DFT results

| crystal | space group | functional | computed minimum direct band gap [eV] |
|---|---|---|---|
| Mg4SnSe4Te | R3m | PBEsol | 1.399 |